crystal; case; functional; remark; initial-state O 1s binding-energy shift (relative to its element's mean in the defect-free film) [eV]; initial-state O 1s binding-energy shift (relative to the same atom without the defect) [eV]
InGaZnO4 quenched into the amorphous state at 270 K ps⁻¹; "O atom (bonded to 3 In and 1 Zn; 3.87 Å from the defect) at interstitial H (charge -1; as a hydroxyl; nearest metals Ga at 2.4 Å, In at 2.5 Å, Zn at 2.6 Å, In at 2.7 Å and Zn at 2.7 Å)"; DFT-r2SCAN; "not checked against measurements; a learned potential made the glass; it may ionize in a larger cell; metals trap two of the electrons, and in HSE06 such forms are almost never as stable as charge +1; includes a lasting rearrangement of the glass; without the cell's charged background, about 0.2 eV higher per unit of positive charge; with the core hole its sign may differ"; -0.29; 0.02